Computed values

| crystal | space group | theory | result |
|---|---|---|---|
| orthorhombic Zr3InN | #63 | r2SCAN | smallest principal value of the plasma frequency tensor 1.93 eV; largest principal value of the plasma frequency tensor 5.02 eV; a-axis plasma frequency 5.02 eV; unscreened plasma frequency along b 1.93 eV; c-axis plasma energy ħω_p 2.97 eV; root-mean-square Fermi speed ⟨v_F²⟩^(1/2) 4.34 10⁵ m/s |
| shortite Na2Ca2(CO3)3 | - | r2SCAN | formation energy -2.2 eV per atom |
| rhombohedral ThZr2Fe9 | #166 | r2SCAN | density 8.46 g cm⁻³; energy above the lowest-energy combination of other phases 4 meV per atom; cohesive energy of the solid 5.05 eV per atom; N(EF) 0.54 per eV per atom |
| ZnGa2O4 | Imma | HSE06 | magnetization M 0.0 μB per atom |